Computed values

DFT-PBEsol gives cubic Al3InP4 (P-43m, No. 215) an average lattice thermal conductivity at 300 K of 29.52 W m⁻¹ K⁻¹ and an isotopically pure lattice thermal conductivity κ_pure at 300 K, averaged over x, y and z of 29.59 W m⁻¹ K⁻¹.
PET-OMat-S (machine-learned potential) gives KLiTe (P4/nmm) an average lattice thermal conductivity at 300 K of 1.868 W m⁻¹ K⁻¹, a basal-plane (⊥ c) lattice thermal conductivity at T = 300 K of 2.222 W m⁻¹ K⁻¹, a lattice contribution to the c-axis thermal conductivity at 300 K of 1.160 W m⁻¹ K⁻¹ and an isotopically pure lattice thermal conductivity κ_pure at 300 K, averaged over x, y and z of 1.921 W m⁻¹ K⁻¹.
PET-OMat-S (machine-learned potential) gives rutile MgF2 (P42/mnm) (at 4 GPa) an average lattice thermal conductivity at 300 K of 20.39 W m⁻¹ K⁻¹, a basal-plane (⊥ c) lattice thermal conductivity at T = 300 K of 17.05 W m⁻¹ K⁻¹, a lattice contribution to the c-axis thermal conductivity at 300 K of 27.06 W m⁻¹ K⁻¹ and an isotopically pure lattice thermal conductivity κ_pure at 300 K, averaged over x, y and z of 20.67 W m⁻¹ K⁻¹. In experiments on MgF2 (P42/mnm) at ambient pressure, the thermal conductivity is 14.65 W/(m K) (polycrystal, 329 K, hot-pressed), the thermal conductivity is 21 W/(m K) (single crystal, in the basal plane) and the thermal conductivity is 30 W/(m K) (single crystal, along c).
PET-OMAD-S+D3(BJ) (machine-learned potential) gives InAl2N3 (P3m1) an average lattice thermal conductivity at 300 K of 84.48 W m⁻¹ K⁻¹, a basal-plane (⊥ c) lattice thermal conductivity at T = 300 K of 105.0 W m⁻¹ K⁻¹, a lattice contribution to the c-axis thermal conductivity at 300 K of 43.47 W m⁻¹ K⁻¹ and an isotopically pure lattice thermal conductivity κ_pure at 300 K, averaged over x, y and z of 84.98 W m⁻¹ K⁻¹.
DFT-PBEsol predicts that rock salt MgS (Fm-3m, No. 225) (at 5 GPa) has an average lattice thermal conductivity at 300 K of 30.10 W m⁻¹ K⁻¹ and an isotopically pure lattice thermal conductivity κ_pure at 300 K, averaged over x, y and z of 32.01 W m⁻¹ K⁻¹.
PET-OMAD-S (machine-learned potential) predicts that zinc-blende ZnSe (F-43m) has an average lattice thermal conductivity at 300 K of 18.40 W m⁻¹ K⁻¹ and an isotopically pure lattice thermal conductivity κ_pure at 300 K, averaged over x, y and z of 19.31 W m⁻¹ K⁻¹. Measurements on it find a thermal conductivity of 0.19 W/(cm K) (298 K).
PET-MAD-S 1.6+D3(BJ) (machine-learned potential) predicts that cubic NaLi2Sb (Fm-3m, No. 225) (at 7.5 GPa) has an average lattice thermal conductivity at 300 K of 13.24 W m⁻¹ K⁻¹ and an isotopically pure lattice thermal conductivity κ_pure at 300 K, averaged over x, y and z of 14.33 W m⁻¹ K⁻¹.
PET-OMat-S (machine-learned potential) predicts that gahnite (ZnAl2O4) has an average lattice thermal conductivity at 300 K of 21.89 W m⁻¹ K⁻¹ and an isotopically pure lattice thermal conductivity κ_pure at 300 K, averaged over x, y and z of 22.48 W m⁻¹ K⁻¹. When it is measured, the thermal conductivity is 27.3 W/(m K) (ceramic, 97.0% dense, xenon flash).
DFT-PBEsol predicts that delafossite CuGaO2 (R-3m, No. 166) (at 2.5 GPa) (remark: doubtful) has an average lattice thermal conductivity at 300 K of 30.70 W m⁻¹ K⁻¹, a lattice contribution to the c-axis thermal conductivity at 300 K of 43.63 W m⁻¹ K⁻¹ and an isotopically pure lattice thermal conductivity κ_pure at 300 K, averaged over x, y and z of 31.23 W m⁻¹ K⁻¹.
PET-MAD-S 1.6 (machine-learned potential) gives GaIn2P3 (I-4m2) an average lattice thermal conductivity at 300 K of 41.26 W m⁻¹ K⁻¹, a basal-plane (⊥ c) lattice thermal conductivity at T = 300 K of 44.38 W m⁻¹ K⁻¹ and an isotopically pure lattice thermal conductivity κ_pure at 300 K, averaged over x, y and z of 42.12 W m⁻¹ K⁻¹.
PET-MAD-S 1.6 (machine-learned potential) gives zinc blende BAs an average lattice thermal conductivity at 300 K of 1242 W m⁻¹ K⁻¹ and an isotopically pure lattice thermal conductivity κ_pure at 300 K, averaged over x, y and z of 1424 W m⁻¹ K⁻¹. When it is measured, the thermal conductivity is 1000 W/(m K).
PET-OMat-S (machine-learned potential) predicts that rhombohedral InGaN2 (R3m, No. 160) (+1.2% uniaxial strain along [0001]) has an average lattice thermal conductivity at 300 K of 63.44 W m⁻¹ K⁻¹, a basal-plane (⊥ c) lattice thermal conductivity at T = 300 K of 64.94 W m⁻¹ K⁻¹, a lattice contribution to the c-axis thermal conductivity at 300 K of 60.44 W m⁻¹ K⁻¹ and an isotopically pure lattice thermal conductivity κ_pure at 300 K, averaged over x, y and z of 66.61 W m⁻¹ K⁻¹.